amorphous InGaZnO4 of low density (5.24 g/cm³), O atom (neighbours Ga at 1.91 Å (which has 4 O), In at 2.14 Å (5 O), In at 2.25 Å (6 O), In at 2.38 Å (5 O); 2.7 Å from the defect) at an O vacancy holding one H (charge +1; as H on metal; the missing O was bonded to 2 In and 1 Ga; nearest metals Ga at 1.8 Å, In at 2.3 Å, In at 2.4 Å, Ga at 3.3 Å and In at 3.4 Å); r2SCAN (remark: not checked against measurements; a learned potential made the glass; without the cell's charged background, about 0.2 eV higher per unit of positive charge; with the core hole its sign may differ); initial-state O 1s binding-energy shift (relative to its element's mean in the defect-free film): 0.36 eV; initial-state O 1s binding-energy shift (relative to the same atom without the defect): 0.58 eV
a-SiO2 slab with 4.1 surface OH per nm², reaction [C4H7O2]* + MoCl5 → Cl* + [C4H7O2]MoCl4 at a full inhibitor layer of butanoic acid (bound by nPrCOOH + OH* → C4H7O2* + H2O; 3.4 per nm²), less one molecule per cell,, 1.45 nm² cell; r2SCAN+rVV10 (remark: not checked against measurements; one patch of a glass that a learned potential made; the slab has a lower form); transition-state energy (relative to the separated reactants): 0.71 eV; activation barrier (from the adsorbed state): 1.89 eV; reaction energy (from the separated reactants to the adsorbed products): -0.80 eV; reaction energy (from the separated reactants to the separated products): 0.14 eV